DFT results

Within r2SCAN with the gap of HSE06, with independent particles, monoclinic Al<sub>3</sub>C<sub>4</sub>Ca<sub>2</sub> in C2/m is found to have a film k at 193 nm of 1.44 and an index of refraction of the film at 193 nm of 2.55.

Within r2SCAN, with independent particles, orthorhombic CoPRuSi in Pmn2<sub>1</sub> is found to have a film k at 193 nm of 2.49 and an index of refraction of the film at 193 nm of 2.70.

TiTaB2 in P21/m was studied in r2SCAN, with independent particles, where its film k at 193 nm equals 2.10, its index of refraction of the film at 193 nm equals 2.20 and its thickness for OD 3 at 193 nm equals 50 nm.

Within r2SCAN+rVV10 with the gap of HSE06, with independent particles, monoclinic Cl<sub>2</sub>Hg<sub>2</sub>In<sub>4</sub>O<sub>2</sub>S<sub>5</sub> in Pm is found to have a film k at 193 nm of 1.14 and an index of refraction of the film at 193 nm of 2.26.

Within r2SCAN with the gap of HSE06, with independent particles, orthorhombic N<sub>4</sub>SrTa<sub>2</sub> in Pnma is found to have a film k at 193 nm of 1.45 and an index of refraction of the film at 193 nm of 2.11.

orthorhombic gallium orthovanadate in Cmcm was studied in r2SCAN with the gap of HSE06, with independent particles, where its film k at 193 nm equals 0.89 and its index of refraction of the film at 193 nm equals 2.51.

tetragonal Nb<sub>4</sub>O<sub>10</sub>Ta<sub>9</sub> in P4/mmm was studied in r2SCAN, with independent particles, where its film k at 193 nm equals 2.00, its index of refraction of the film at 193 nm equals 1.73 and its thickness for OD 3 at 193 nm equals 54 nm.

Within r2SCAN+rVV10 with the gap of HSE06, with independent particles, monoclinic In<sub>4</sub>N<sub>6</sub>SnZn in P2<sub>1</sub> is found to have a film k at 193 nm of 1.20 and an index of refraction of the film at 193 nm of 2.18.

Within r2SCAN+rVV10, with independent particles, tetragonal BGa<sub>2</sub>Ir<sub>6</sub> in I4/m is found to have a film k at 193 nm of 2.04, an index of refraction of the film at 193 nm of 1.85 and a thickness for OD 3 at 193 nm of 52 nm.

ilmenite nickel titanium trioxide was studied in r2SCAN with the gap of HSE06, with independent particles, where its film k at 193 nm equals 1.00 and its index of refraction of the film at 193 nm equals 2.36.

Within r2SCAN with the gap of HSE06, with independent particles, scheelite-type hafnium germanate is found to have a film k at 193 nm of 0.06 and an index of refraction of the film at 193 nm of 2.57.

orthorhombic NbO<sub>4</sub>Ta in Cmmm was studied in r2SCAN, with independent particles, where its film k at 193 nm equals 1.44, its index of refraction of the film at 193 nm equals 2.11 and its thickness for OD 3 at 193 nm equals 73 nm.

Within r2SCAN+rVV10 with the gap of HSE06, with independent particles, orthorhombic BiInN<sub>2</sub> in Pnma is found to have a film k at 193 nm of 1.67 and an index of refraction of the film at 193 nm of 1.96.

Within r2SCAN+rVV10, with independent particles, HgGeSe in P21/m is found to have a film k at 193 nm of 1.88, an index of refraction of the film at 193 nm of 0.93 and a thickness for OD 3 at 193 nm of 60 nm.

Within r2SCAN, with independent particles, tetragonal B<sub>2</sub>Hf<sub>2</sub>InIr<sub>5</sub> in P4/mbm is found to have a film k at 193 nm of 2.33, an index of refraction of the film at 193 nm of 2.11 and a thickness for OD 3 at 193 nm of 45 nm.

rhombohedral AlGa<sub>2</sub>MnNi<sub>4</sub> in R-3m was studied in r2SCAN, with independent particles, where its film k at 193 nm equals 2.12, its index of refraction of the film at 193 nm equals 1.97 and its thickness for OD 3 at 193 nm equals 50 nm.